Simulation summary

compound; symmetry; functional; calculated lowest direct bandgap [eV]
rhombohedral magnesium zirconate; R3̄; HSE06; 6.342